{"compound": "polar o-phase (Pca21) ZrO2 (001) film with 4 layers of metal ions and vacuum on both sides", "system": "polar axis: c, substitution: O → 2 F, substitutions per face per cell: 2, cell area: 27 Å², face labels: by as-cut polarization", "method": "r2SCAN+rVV10", "remark": "not checked against measurements; the film left that phase as it relaxed, and what it became depends on the search", "slab excess energy over the bulk crystal and isolated HF and H2O at 0 K, divided by the combined area of both faces [J/m^2]": -1.430, "energy measured from bulk monoclinic (P21/c) and reservoirs of free HF and H2O at 0 K [meV per cation]": -560.9, "vacuum level offset ΔE_vac (positive polar face minus negative polar face) [eV]": 0.00}
{"compound": "polar o-phase (Pca21) Hf0.5Zr0.5O2 (100) film with 2 layers of metal ions and vacuum on both sides", "system": "polar axis ∥ c, alternating Hf/Zr planes, relaxed in-plane cell, as-cut areas, clean, +/− faces from as-cut P", "method": "r2SCAN on r2SCAN+rVV10 geometries", "remark": "not checked against measurements; the film left that phase as it relaxed, and what it became depends on the search", "surface excess energy per unit area relative to the parent crystal, averaged over both sides [J/m^2]": 0.827, "total energy relative to the bulk m-phase (P21/c) [meV per cation]": 713.0, "vacuum level offset ΔE_vac (positive polar face minus negative polar face) [eV]": 0.00}
{"compound": "a free-standing (111) film of 5 cation layers cut from polar orthorhombic (Pca21) HfO2", "system": "polar axis c, at +3% biaxial strain, bare", "method": "one-shot HSE06 on r2SCAN+rVV10 orbitals and geometries", "remark": "not checked against measurements; includes the effect of the field from its faces' net charge", "(E_slab − N·E_bulk)/(2A), with E_bulk at the same strain as the slab [J/m^2]": 1.409, "excess energy over the strain-free bulk monoclinic polymorph (P21/c) [meV per cation]": 549.6}